[r2SCAN] O_i near SiO2/4H-SiC on the polar (0001) and (0001̄) faces (model 3), 5.6 Å deep on the 4H-SiC side of interface 1, Si-face 4H-SiC(0001)/SiO2, 1 C + 2 Si bonds at q = +2, 4 Si bonds at q = -2 (remark: one site in one model; its depth differs with its charge; the same calculation in HSE06 missed its lab check): spacing of the (q/q−1) and (q+1/q) charge transition levels, U_eff = ε(q/q−1) − ε(q+1/q), at q = +1 = 0.50 eV
[r2SCAN] interstitial H near the interface of amorphous La2O3 on amorphous SiO2, 2.4 Å into the amorphous SiO2 from interface 1, bonded to 1 O at charge +1, bonded to 1 Si at charge -1 (remark: one site in one model; includes a wider rearrangement of the stack; not converged with the cell's size; the same calculation in HSE06 missed its lab check): spacing of the (q/q−1) and (q+1/q) charge transition levels, U_eff = ε(q/q−1) − ε(q+1/q), at q = 0 = -1.87 eV
[DD-PBE0] O at an interstitial site in amorphous Ga-Zn oxide (Ga:Zn = 2:1 at. ratio), site stable as a peroxide ion at charge 0, where one O sits 1.96 Å from Ga and 2.02 Å from Zn and the other 1.98 Å from Zn and 1.98 Å from Ga (remark: a learned potential made the glass; not checked against measurements, and a related check on crystals missed; a single hole may be bound too weakly; one site in one model; includes a lasting rearrangement of the glass): effective U parameter (correlation energy) = -1.16 eV
[r2SCAN] H_i near the SiO2/Si0.5Ge0.5(001) interface, Si0.5Ge0.5 coherently strained to Si, distance from interface 1 8.6 Å into Si0.5Ge0.5, charge +1 structure bonded to 1 Ge + 1 Si, charge -1 structure bonded to 1 Si (remark: one site in one model; includes a wider rearrangement of the stack; the same calculation in HSE06 missed its lab check): spacing of the (q/q−1) and (q+1/q) charge transition levels, U_eff = ε(q/q−1) − ε(q+1/q), at q = 0 = -0.46 eV
[HSE06] oxygen vacancy near the a-La2O3/a-HfO2 interface, 0.4 Å deep in the a-HfO2 layer measured from interface 2, bonded to 3 Hf and 1 La (remark: one site in one model; not converged with the cell's size; a lower structure may be missing; this method missed its lab check): spacing of the (q/q−1) and (q+1/q) charge transition levels, U_eff = ε(q/q−1) − ε(q+1/q), at q = +1 = -0.30 eV
[HSE06] V_As near the interface of coherently strained Al0.25Ga0.75As on GaAs(001), 0.7 Å deep in GaAs, measured from interface 1, 4-fold coordinated by Ga (remark: one site in one model; this method missed its lab check): spacing of the (q/q−1) and (q+1/q) charge transition levels, U_eff = ε(q/q−1) − ε(q+1/q), at q = +2 = -0.32 eV, spacing of the (q/q−1) and (q+1/q) charge transition levels, U_eff = ε(q/q−1) − ε(q+1/q), at q = +1 = 0.99 eV, spacing of the (q/q−1) and (q+1/q) charge transition levels, U_eff = ε(q/q−1) − ε(q+1/q), at q = 0 = -0.16 eV
[HSE06] near-interfacial O_i defect in an a-Al2O3/a-InGaZn4O7 stack, amorphous Al2O3 layer, 4.4 Å away from interface 1, bonded to 3 aluminum atom(s) when the charge is +2 and 4 when it is -2 (remark: one site in one model; includes a wider rearrangement of the stack; the defect moves or rebonds away from this site; not converged with the cell's size; its depth differs with its charge; this method missed its lab check): spacing of the (q/q−1) and (q+1/q) charge transition levels, U_eff = ε(q/q−1) − ε(q+1/q), at q = +1 = 0.34 eV
[r2SCAN] Si vacancy near the Si2N2O/Si(001) interface, d = 9.0 Å into Si from interface 2, 4 bonded Si neighbours (remark: one site in one model; a nearby site is lower; a lower state of another sort isn't counted; the defect moves or rebonds away from this site; a broken-symmetry spin state; the same calculation in HSE06 missed its lab check): spacing of the (q/q−1) and (q+1/q) charge transition levels, U_eff = ε(q/q−1) − ε(q+1/q), at q = 0 = 0.44 eV
[DD-PBE0] nitrogen substituting for oxygen in amorphous indium gallium zinc oxide (In:Ga:Zn = 2:2:1), site mean (remark: a learned potential made the glass; not checked against measurements, and a related check on crystals missed; a single hole may be bound too weakly): effective U parameter (correlation energy) = 0.21 eV
[HISS] Ge on Si's site near the interface of HfO2/SiO2 on Si(001), 1.2 Å into the amorphous SiO2 from interface 2, the first interface of SiO2 with HfO2, at a site bonded to 4 O (remark: one site in one model; includes a wider rearrangement of the stack; the same calculation in HSE06 missed its lab check): spacing of the (q/q−1) and (q+1/q) charge transition levels, U_eff = ε(q/q−1) − ε(q+1/q), at q = -1 = -1.63 eV
[HSE06] Ga_Si near the interface of an a-SiO2 layer on a-InGaZnO4 (model #2), at a depth of 2.8 Å in amorphous SiO2 from interface 1, 4-fold coordinated by O (remark: one site in one model; involves a charge at which the stack's own anions bond to each other; this method missed its lab check): spacing of the (q/q−1) and (q+1/q) charge transition levels, U_eff = ε(q/q−1) − ε(q+1/q), at q = 0 = -0.13 eV
[r2SCAN] Zn on Si's site near the interface of pseudomorphic Si0.75Ge0.25 on Si(001), 2.0 Å into the Si from interface 1, at a site bonded to 4 Si (remark: one site in one model; the same calculation in HSE06 missed its lab check): spacing of the (q/q−1) and (q+1/q) charge transition levels, U_eff = ε(q/q−1) − ε(q+1/q), at q = -1 = 0.27 eV